First-principles data

NbCrCSi (space group R3m), -1.6% biaxial strain in the (0001) plane by DFT-PBEsol -> total magnetic moment per atom 0.05 μB/atom